Calculated properties

GeSn2N4 (space group Pm) | optB88-vdW | enthalpy of formation 0.1 eV atom⁻¹
W6C5 (space group C2/m) | PET-OMAD-S (machine-learned potential) | incompressibility 368 GPa